Within r2SCAN shifted to the HSE06 gap, Al2Ca5Ge2N8 in Pbcn, No. 60 is found to have a refractive index for 589 nm light polarised parallel to the a-axis of 2.25, a real part of the refractive index for E ∥ b at 589 nm of 2.31 and a n (E ∥ c, λ = 589 nm) of 2.27.

Within DFT (r2SCAN), La2Bi2Ti3O12 in I4/mmm is found to have a Bader volume averaged over La sites of 17.2 Å³, a Bader volume averaged over Bi sites of 18.7 Å³, a Bader volume averaged over Ti sites of 6.8 Å³ and a Bader volume averaged over O sites of 12.4 Å³.

Within DFT (r2SCAN), SbO2 in Pnna, No. 52 is found to have a VB1–VB2 splitting of 0.00 eV.

Within DFT (r2SCAN), CaPtGe3 in I4mm is found to have a reflectance at 450 nm of 52 %, a reflectance at 550 nm of 47 %, a reflectance at 633 nm of 53 % and a reflectance at 650 nm of 55 %.

MnCaO3 in Imma, No. 74 was studied in r2SCAN+U, where its electron mass parallel to the b-axis equals 0.35 m_0, its m_e*[001] equals 0.68 m_0 and its effective electron mass in the a direction equals 0.68 m_0.

Ni5GeTe2 in I4/mmm, No. 139 was studied in r2SCAN+rVV10, where its total magnetic moment per atom equals 0.00 μ_B/atom.

Ga4InZn in C2/m, No. 12 was studied in DFT (r2SCAN), where its partial DOS of Zn 3d states at E_F per eV and Zn atom equals 0.012, its partial DOS of In 5s states at E_F per eV and In atom equals 0.12, its partial DOS of In 5p states at E_F per eV and In atom equals 0.25, its partial DOS of Ga 4s states at E_F per eV and Ga atom equals 0.092 and its partial DOS of Ga 4p states at E_F per eV and Ga atom equals 0.31.

Within r2SCAN+U, AmV2P4O14 in P-1, No. 2 is found to have a saturation magnetic polarisation J_s of 0.50 T and a spin polarization P at the Fermi energy of 100 %.

TcYb2H6 in Fm-3m, No. 225 was studied in DFT (r2SCAN), where its Bader partial charge averaged over Yb sites equals 1.66 e, its Bader partial charge averaged over Tc sites equals 0.00 e and its Bader partial charge averaged over H sites equals -0.55 e.

V2Si2O7 in Fd-3m was studied in r2SCAN+U, where its average volume per atom equals 8.6 Å^3/atom.

Zn2Ag3Mg in Cmmm, No. 65 was studied in DFT (r2SCAN), where its λ at the reflectance dip equals 460 nm and its reflectance at the dip minimum equals 60 %.

Ni2NaRb2F7 in I4/mmm, No. 139 was studied in r2SCAN+U shifted to the HSE06 gap, where its long-wavelength refractive index equals 1.49, its high-frequency dielectric constant equals 2.22, its index of refraction at 589 nm equals 1.50, its Δn(λ → ∞) equals 0.002, its optical anisotropy Δn (589 nm) equals 0.003 and its Abbe coefficient equals 72.

VPbLi2Cl6 in R3, No. 146 was studied in r2SCAN+U, where its valence-band hole effective mass within the ab plane equals 23 m_0.

Sc5Ga2Ge in I4/mcm was studied in DFT (r2SCAN), where its total magnetic moment per atom equals 0.10 μ_B/atom.

ZrAg2Rb2Se2S2 in C2, No. 5 was studied in hybrid DFT (HSE06), where its computed band-gap energy equals 2.76 eV.

Sn2MnSbS5 in Cmc2_1, No. 36 was studied in r2SCAN+rVV10, where its antimony 5s band centre (filled states only, Fermi level at zero) equals -8.35 eV, its number of 5p electrons per antimony atom in filled states equals 2.3, its number of 3p electrons per sulfur atom in filled states equals 4.6 and its sulfur 3p band centre (filled states only, Fermi level at zero) equals -3.06 eV.

Within DFT (r2SCAN), Hf3VGa2N2 in P3m1 (remark: metallic, and in good metals electrons carry most of the heat) is found to have a Pugh's ratio B/G of 1.56, a longitudinal wave speed c_L of 5.33 km/s, a transverse wave speed c_T of 3.13 km/s, an average speed of sound of 3.47 km/s, a Debye temperature T_D of 422 K and a minimum lattice thermal conductivity κ_min of 1.1 W m-1 K-1.

Ru5VY2Si2 in P4/mbm, No. 127 was studied in DFT (r2SCAN), where its real part of the dielectric constant at a wavelength of 633 nm equals 11 and its optical dielectric constant (imaginary part, 633 nm) equals 27.

Within hybrid DFT (HSE06), CoNa4O4 in P-1, No. 2 is found to have a magnitude of the largest Co magnetic moment within atomic spheres of 3.08 Bohr magnetons and a magnitude of the largest O magnetic moment within atomic spheres of 0.38 Bohr magnetons.

ZrGaBr5 in C2/c, No. 15 was studied in r2SCAN+rVV10, where its d_NN(Zr–Br) equals 2.59 angstrom and its d_NN(Ga–Br) equals 2.93 angstrom.

Within DFT (r2SCAN), Al3Ta4Zr2C3 in C2/c, No. 15 is found to have a V_zz(Zr) of 4.45 ×10²¹ V/m², a quadrupole asymmetry parameter for zirconium of 0.34, an unsigned quadrupole coupling constant (QCC) of Zr of 18.9 MHz and a frequency of the uppermost Zr NQR line of 5.56 MHz.

PtBa4Si3 in Pmm2, No. 25 was studied in DFT (r2SCAN) (remark: metallic, and in good metals electrons carry most of the heat), where its Pugh's ratio B/G equals 2.24, its longitudinal wave speed c_L equals 3.12 km/s, its transverse wave speed c_T equals 1.65 km/s, its average speed of sound equals 1.84 km/s, its Debye temperature T_D equals 173 K and its minimum lattice thermal conductivity κ_min equals 0.36 W m-1 K-1.

Mg2CaAs2 in P-3m1, No. 164 was studied in r2SCAN shifted to the HSE06 gap, where its long-wavelength refractive index equals 2.80, its high-frequency dielectric constant equals 7.85, its index of refraction at 589 nm equals 3.16, its Δn(λ → ∞) equals 0.063, its optical anisotropy Δn (589 nm) equals 0.114 and its lowest photon energy with direct absorption coefficient α_dir ≥ 1 μm⁻¹ equals 2.56 eV.

Within r2SCAN+U, CsRbPuO3 in C2/c is found to have a magnetic moment on the plutonium atom of 3.35 Bohr magnetons.

Within DFT (r2SCAN), In4Sr5 in C2/m, No. 12 is found to have a Bader volume averaged over Sr sites of 24.9 Å³ and a Bader volume averaged over In sites of 53.3 Å³.

Within DFT (r2SCAN), Sn4Al3Y2 in Cmce, No. 64 is found to have a spectral width of the indefinite-permittivity range of 0.00 eV and an average interband dielectric loss factor ε″ over the 800–2500 nm band of 57.

Within r2SCAN+rVV10 shifted to the HSE06 gap, CsYCdTe3 in Cmcm is found to have a refractive index for 589 nm light polarised parallel to the a-axis of 2.87, a real part of the refractive index for E ∥ b at 589 nm of 2.63 and a n (E ∥ c, λ = 589 nm) of 2.87.

Within DFT (r2SCAN), W8Nb2Ta in C2/m, No. 12 (remark: metallic, and in good metals electrons carry most of the heat) is found to have a Pugh's ratio B/G of 2.25, a longitudinal wave speed c_L of 5.13 km/s, a transverse wave speed c_T of 2.71 km/s, an average speed of sound of 3.03 km/s, a Debye temperature T_D of 356 K and a minimum lattice thermal conductivity κ_min of 0.91 W m-1 K-1.

Within r2SCAN shifted to the HSE06 gap, norbergite (Mg3SiO4F2) is found to have a lowest photon energy with direct absorption coefficient α_dir ≥ 1 μm⁻¹ of 7.85 eV, a computed blueshift of the absorption onset from the bandgap of 0.66 eV, a lowest photon energy with direct absorption coefficient α_dir ≥ 10 μm⁻¹ of 8.43 eV, a linear absorption coefficient (direct transitions, 589 nm) of 0.00 per μm and an ideal solar conversion efficiency of a 0.5 micron thick PV cell without phonon-assisted absorption of 0.0 %.

GaZnY in P-6m2, No. 187 was studied in DFT (r2SCAN), where its worst-axis ρ_0λ equals 15.3 ×10⁻¹⁶ Ω m².

Within DFT (r2SCAN), Sc3Ni11Si4 in P63/mmc is found to have a worst-axis ρ_0λ of 25.8 ×10⁻¹⁶ Ω m².

CaRuGe2 in P21/m was studied in DFT (r2SCAN), where its interband contribution to ε_2 at 3 eV equals 11 and its interband contribution to ε_2 at 5 eV equals 7.6.